Calculated properties

We ran r2SCANh on MgTiMoO<sub>6</sub> (R3) and found that its ion-clamped dielectric constant is 4.80, its lowest optical phonon frequency ω<sub>opt</sub>(Γ) is 177 cm-1 and its frequency of the highest optical mode at the Γ point (LO–TO splitting included) is 953 cm-1.
We ran r2SCANh on lead metatantalate (R-3m) and found that its ion-clamped dielectric constant is 5.08, its lowest optical phonon frequency ω<sub>opt</sub>(Γ) is -46 cm-1 and its frequency of the highest optical mode at the Γ point (LO–TO splitting included) is 946 cm-1.
We ran PBEsol+U, on the structure from r2SCAN+U on Ba<sub>6</sub>SrNi<sub>2</sub>O<sub>9</sub> (I4mm) and found that its ion-clamped dielectric constant is 4.44.
When cubic perovskite barium metasilicate is calculated with r2SCAN0, the ion-clamped dielectric constant is 3.90, the lowest optical phonon frequency ω<sub>opt</sub>(Γ) is -74 cm-1 and the frequency of the highest optical mode at the Γ point (LO–TO splitting included) is 700 cm-1.
We ran r²SCAN on Sr<sub>2</sub>PaP<sub>3</sub> (C2/m) and found that its ion-clamped dielectric constant is 10.08, its lowest optical phonon frequency ω<sub>opt</sub>(Γ) is 30 cm-1, its frequency of the highest optical mode at the Γ point (LO–TO splitting included) is 317 cm-1 and its mean wavenumber of the polar vibrational modes is 37 cm-1.
We ran r²SCAN on MgTeS<sub>3</sub> (P6<sub>3</sub>) and found that its ion-clamped dielectric constant is 6.79.
We ran r2SCANh on TiGeO<sub>3</sub> (R-3) and found that its ion-clamped dielectric constant is 4.90, its lowest optical phonon frequency ω<sub>opt</sub>(Γ) is 44 cm-1 and its frequency of the highest optical mode at the Γ point (LO–TO splitting included) is 754 cm-1.
When CaScAsF<sub>2</sub> (P6<sub>3</sub>mc) is calculated with r²SCAN, the ion-clamped dielectric constant is 5.99, the lowest optical phonon frequency ω<sub>opt</sub>(Γ) is 71 cm-1, the frequency of the highest optical mode at the Γ point (LO–TO splitting included) is 467 cm-1, the lowest polar phonon frequency is 125 cm-1 and the birefringence in the static limit is 1.44.